First-principles data

detailed balance with unit sticking on optB88-vdW//rev-vdW-DF2 gives the Al(N(CH3)2)2F surface species on the (Al,Ru)-terminated RuAl(110) facet (remark: the same calculation in rev-vdW-DF2 missed its lab check on binding energies) a log10(kd/s⁻¹) for desorption at 200 °C of -10.5, a log10(kd/s⁻¹) for desorption at 300 °C of -5.3 and a log10(kd/s⁻¹) for desorption at 400 °C of -1.6. DFT (r2SCAN) gives a Si dangling bond (backed by two O and one Si) with added S near the interface of SiO2 on Si0.75Ge0.25(110) strained to Si (at a depth of 1.4 Å in amorphous SiO2 from interface 1) (remark: one site in one model; the site was built around H, so may be tight; a lower structure may be missing; the passivant also bonds to other atoms; not checked against measurements) a binding energy of S relative to a free S atom (positive if bound), charge state +1 before and after binding of 3.19 eV, a binding energy of S relative to a free S atom (positive if bound), charge state 0 before and after binding of 3.43 eV, a binding energy of S relative to a free S atom (positive if bound), charge state -1 before and after binding of 4.96 eV, a sulfur binding energy referenced to the free atom (Fermi energy at the Si0.75Ge0.25 valence-band maximum, positive if favourable) of 3.95 eV, a binding energy with respect to free atomic sulfur for a mid-gap Fermi level in Si0.75Ge0.25 (positive means favourable) of 4.27 eV and a binding energy with respect to free atomic sulfur for a Fermi level at the Si0.75Ge0.25 conduction-band edge (positive means favourable) of 4.54 eV. DFT (r2SCAN) predicts that crystalline Si3Ge (P-4m2) with 1.9×10²⁰ cm⁻³ of Ga impurities at 0.521% Si-site occupancy (chemically ordered alloy, neutral supercell dopants, site coordinated by 2 Si + 2 Ge, host r2SCAN lattice constants, mm2 site symmetry, SOC neglected) (remark: the same calculation in HSE06 missed its lab check; another form is close in energy, and other methods may prefer it) has an optical (conductivity) effective mass of holes in the c direction (undoped host, RBA, same carrier density) of 0.312 m_0 and a hole optical effective mass perpendicular to c from the rigid bands of the pristine host at equal carrier density of 0.317 m_0. G0W0@ωB97X-D3(BJ)//ωB97X-D3(BJ) predicts that gaseous Co(CO)(NO)(PMe3) (name: carbonyl(nitrosyl)(trimethylphosphine)cobalt) (remark: not checked against measurements; spin-contaminated) has an electron binding energy of occupied level 13, numbered downward from the highest with degenerate levels taken together of 12.5 eV, an electron binding energy of occupied level 14, numbered downward from the highest with degenerate levels taken together of 13.5 eV, an electron binding energy of occupied level 15, numbered downward from the highest with degenerate levels taken together of 13.9 eV, an electron binding energy of occupied level 16, numbered downward from the highest with degenerate levels taken together of 14.0 eV, an electron binding energy of occupied level 17, numbered downward from the highest with degenerate levels taken together of 14.3 eV and an electron binding energy of occupied level 18, numbered downward from the highest with degenerate levels taken together of 14.6 eV. PBEsol ΔSCF on r2SCAN+rVV10 geometries gives a C atom (in a molecule with no bond to the surface; bonded to 3 H and C; one of 3 alike) of intact adsorbed (2,4-dimethylpentadienyl)(ethylcyclopentadienyl)ruthenium on hydroxylated α-Al2O3(0001), with 15.3 bridging OH per nm² (coverage 0.73 per nm²) (remark: not checked against measurements) a core-level C 1s binding-energy shift (relative to C bonded to 3 H and C in gaseous Ru(EtCp)(dmpd), C-C 1.50 Å) of -0.69 eV. LAK on r2SCAN geometries predicts that an In atom (bonded to 5 O; to 6 O without the defect; 3.18 Å from the defect) at interstitial H (charge -1; as H on metal; nearest metals In at 1.8 Å, Ga at 1.9 Å, In at 2.5 Å, Zn at 2.6 Å and In at 3.2 Å) in amorphous In-Ga-Zn oxide (In:Ga:Zn = 2:3:1) (remark: such values missed their lab check, which had only other elements; a learned potential made the glass; usually not the lowest form at this charge) has an indium-115 quadrupolar coupling C_Q of -196 MHz. r2SCAN+rVV10 gives the reaction O-H* + O-SnMe3* → (O)2SnMe2* + CH4 (later ligand exchange; following O-H* + SnMe4 → O-SnMe3* + CH4; the grafted Sn is bonded to one O of the surface) on hydroxylated (110) face of rutile SnO2 with 4.7 terminal OH and 4.7 bridging OH per nm² (surface cell area 1.29 nm²) (remark: sensitive to the slab's thickness) a d(H–C) at the TS (bond formed) of 1.46 Å, a d(Sn–O) at the TS (bond formed) of 2.08 Å, a TS bond length of the O–H bond that is cleaved of 1.17 Å, a TS bond length of the Sn–C bond that is cleaved of 2.47 Å and a minimum possible magnitude of the imaginary frequency at the saddle point of 1231 1/cm. RPBE on rescaled PBEsol geometries gives the surface step with line direction [1-11] on the (110) plane of MoSi2 (C11b structure, unreconstructed, monolayer-high step) (remark: the same calculation in r2SCAN+rVV10 missed its lab check) a line energy of an isolated step (extrapolated from terraces 5.9 to 13.7 Å wide) of 86.0 meV/Å. optB88-vdW//rev-vdW-DF2 predicts that the reaction Rh(EtCp)(chd)* → Rh(EtCp)* + chd* on Rh(111) precovered with 7.6 O per nm² (1.57 nm² cell, chd: 1,3-cyclohexadiene) (remark: the same calculation in rev-vdW-DF2 missed its lab check on clean surfaces' barriers; the layer has a lower arrangement that the search missed; counts from the reactant's rearranged layer; the top may be too high, as its layer is in a higher form than the reactant's; the search may have missed a lower arrangement of the layer; any barrier to entering the layer is left out; DFT didn't follow the whole path) has a transition-state energy relative to the gas-phase reactant of -0.78 eV. DFT (r2SCAN) gives a Zn atom (bonded to 4 O; 2.28 Å from the defect) at interstitial H (charge +1; as a hydroxyl; nearest metals Zn at 2.3 Å, Ga at 2.4 Å, Zn at 2.8 Å, Ga at 3.0 Å and Ga at 3.1 Å) in amorphous Ga-Zn oxide (Ga:Zn = 2:1) (remark: such values missed their lab check; a learned potential made the glass; the sign means little, as η is near 1) a ⁶⁷Zn quadrupolar coupling constant C_Q of -28.0 MHz and a quadrupolar asymmetry parameter ηQ of 0.96. HSE06+D3(BJ)//r2SCAN+rVV10 predicts that Ru6 supported on trimethylsilylated α-cristobalite SiO2(101) with OSiMe3 and OH surface densities of 2.4 and 2.4 nm⁻², respectively (lowest-energy geometry found, no chemical reaction with the support) (remark: the same calculation in r2SCAN+rVV10 missed its lab check; may include a change of the surface itself; an atom lies within the surface; rests on an intact structure that is metastable against reacting with the surface; the program warned about an electronic state) has an island binding energy per atom with respect to well-separated adatoms (> 0 if bound) of 2.21 eV and an E_frag (4 + 2 atoms, fragments adsorbed) of 4.20 eV. r2SCAN+rVV10 gives the reaction Ru(EtCp)2 → Ru(EtCp)* + EtCp* (dissociative adsorption) on bare Ru(0001) (1.01 nm² cell) a zero-point correction to ΔE_rxn, from the separated reactants to the product of -0.12 eV. r2SCAN with HSE06 band edges gives the Ir_Sc defect in cubic Sc2O3 (at the 8a Wyckoff position with 6 O nearest neighbours, average distance 2.12 Å) (remark: spin-orbit coupling matters here, and is left out; less sure for a partly filled d or f shell; the host's gap may be too narrow) a (0/3-) thermodynamic transition level above the valence band edge of 4.73 eV and a (0/3-) thermodynamic transition level below the conduction band edge of 0.96 eV. DD-PBE0 on HSE06 geometries predicts that Cu on Zn's site next to S on O's site in wurtzite ZnO in P63mc (charge 0, spin 1/2, about Cs symmetry, nucleus: O with 4 Zn at 1.96 to 1.98 Å, 5.33 Å from the atom with the most spin, mean of 2 alike) has a ¹⁷O isotropic hyperfine coupling constant of -2.83 MHz, a ¹⁷O dipolar hyperfine coupling T (A∥ = a_iso + 2T) of -0.73 MHz, a quadrupolar coupling constant χ of oxygen-17 of 0.73 MHz and an integrated spin magnetization in the atom's Voronoi volume of 0.004 electrons. rev-vdW-DF2 predicts that the reaction tmm* → CH2CCH2* + CH2* on Al-terminated NiAl(100) (tmm: trimethylenemethane) (remark: not checked against measurements) has a reaction energy with each species adsorbed separately of 0.24 eV. DFT (r2SCAN) gives an O atom (bonded to 1 In, 1 Ga and 1 Zn; to 1 In, 1 Ga and 2 Zn without the defect; 2.94 Å from the defect) at an O vacancy holding one H (charge -1; as H on metal; the missing O was bonded to 2 Ga and 1 Zn; nearest metals Ga at 1.6 Å, Zn at 1.7 Å, Ga at 1.9 Å, Ga at 2.9 Å and Zn at 3.4 Å) in a-InGaZnO (In:Ga:Zn = 1:3:2) (remark: not checked against measurements; a learned potential made the glass; it may ionize in a larger cell; metals trap two of the electrons, and in HSE06 such forms are almost never as stable as charge +1; without the cell's charged background, about 0.2 eV higher per unit of positive charge; with the core hole its sign may differ) an O 1s binding energy shift without final-state effects, relative to the O average in the defect-free film of -0.16 eV and a defect-induced initial-state shift in the O 1s binding energy of the same atom of -0.28 eV. ωB97M-V/SMD//B3LYP-D4 predicts that the aqueous cleavage of the Al-N bond of AlCl2(H2O)-NH2 (a cluster model of AlN) by HCl (3 further explicit waters, etchant at 1 mol/L, its parts already together, a path on which the metal first binds the new group) (remark: this method missed its lab check; the metal has fewer neighbors than in many solids, so may react far more easily than its film; the metal may hold too few waters; ωB97M-V's barriers on metals are below measured ones) has a Δ‡G at 25 °C (greatest increase from the reactants or any preceding local minimum) of 83.8 kJ/mol and a lg(k/s⁻¹) per bond from Eyring theory at 25 °C and c(preassociated etchant) = 1 mol/L of -1.9. r2SCAN+rVV10//rev-vdW-DF2 gives a layer of adsorbed C5H7O2 on a Pt(111) slab (1.29 nm² cell, acac: acetylacetonate) (remark: not checked against measurements) an average formation energy ΔE_form per adsorbed species at 0.8 adsorbates/nm², with gaseous CH4, H2O and H2 as references of 5.15 eV, an average formation energy ΔE_form per adsorbed species at 1.6 adsorbates/nm², with gaseous CH4, H2O and H2 as references of 5.15 eV, an average formation energy ΔE_form per adsorbed species at 2.3 adsorbates/nm², with gaseous CH4, H2O and H2 as references of 5.18 eV, an average formation energy ΔE_form per adsorbed species at 3.1 adsorbates/nm², with gaseous CH4, H2O and H2 as references of 5.56 eV and an average formation energy ΔE_form per adsorbed species at 4.7 adsorbates/nm², with gaseous CH4, H2O and H2 as references of 6.04 eV. r2SCAN+rVV10 gives the reaction NH2* + HCOOH → O2CH* + NH3 (surface group's replacement) on GaN(10-10) surface with one NH2 bonded to each topmost Ga atom and one H to each topmost N atom (0.99 nm² surface cell) (remark: the saddle covers only a later part of the step; charges from the smooth valence density) a Bader charge on the reacting Ga atom in the transition state of 1.70 e, a Bader charge on the reacting N atom in the transition state of -1.33 e, a Bader charge on the reacting O atom in the transition state of -1.28 e and a Bader charge on the reacting H atom in the transition state of 0.45 e. LAK on r2SCAN geometries gives an In atom (neighbours O at 2.05, 2.17, 2.20, 2.22 and 2.26 Å; nearest metal Zn at 3.29 Å; 2.57 Å from the defect) at interstitial H (charge +1; as a hydroxyl; nearest metals In at 2.5 Å, In at 2.6 Å, Ga at 2.6 Å, Zn at 2.7 Å and In at 2.7 Å) in a-InGaZnO (In:Ga:Zn = 2:1:3) (remark: such values missed their lab check, which had only other elements; a learned potential made the glass) an indium-115 quadrupolar coupling C_Q of -254 MHz and a quadrupolar asymmetry parameter ηQ of 0.85. rev-vdW-DF2 gives the reaction AlH(Cp)* → AlH* + (Cp)* on Al-terminated Ni2Al3(10-11) (remark: this method puts whole depositions too far uphill) a reaction energy with each species adsorbed separately of -0.61 eV. DFT (r2SCAN) gives the Os_i defect in cubic NiSi2 in Fm-3m (remark: not checked against measurements; it pushes an atom of Ni off its site) an E_sol(Os) vs. bulk Os of 0.60 eV. r2SCAN+rVV10 predicts that the reaction O(g) → O(surface) on otherwise bare NiSi(010) slab (Pnma, with b the smallest lattice parameter) carrying 28.3 O adatoms per nm² (surface unit cell of 1.13 nm²) (remark: not checked against measurements; a rebuilt layer, which a real surface needn't reach; r2SCAN+rVV10's magnetism here may be an artefact; the starting surface has a lower form) has a coverage-averaged reaction energy, 0 → this coverage of -6.84 eV. r2SCAN molecular dynamics predicts that the recoil ejection of Hf from the surface of reconstructed bare m-HfO2 (001), with O swapped for 2 F at 0.9 nm⁻² (kick along the outward normal to the Hf atom, which has 5 Hf-O and 1 Hf-F bonds to the surface and lies 1.20 Å below the highest atom, 1.06 nm² cell at 0 K, one trajectory after a recoil of 18.36 eV, the departing fragment being the kicked atoms with any ligands that hung on them, less any that have broken away) has a vertical rise of the escaping fragment at 115.26 fs of 3.53 Å, a vertical rise of the escaping fragment at 145.26 fs of 4.01 Å, a vertical rise of the escaping fragment at 180.13 fs of 4.51 Å and a vertical rise of the escaping fragment at 219.9 fs of 5.02 Å.